Simulation summary

Task: estimate the transition-state theory on PBEsol result for an isolated W adatom on Cu(111) whose top layer contains Ru at a fraction of 1/4 (remark: not checked against measurements; the adatom is metastable, as it's lower once it enters or rearranges the surface; the added element's arrangement is assumed; the prefactor is assumed, and may be tenfold off).
Answer: rate per path of hopping in the easiest direction (25 °C) 510000 s⁻¹, rate per path of hopping in the easiest direction (100 °C) 1.7e+07 s⁻¹, rate per path of hopping in the easiest direction (250 °C) 1e+09 s⁻¹ and rate per path of hopping in the easiest direction (400 °C) 1e+10 s⁻¹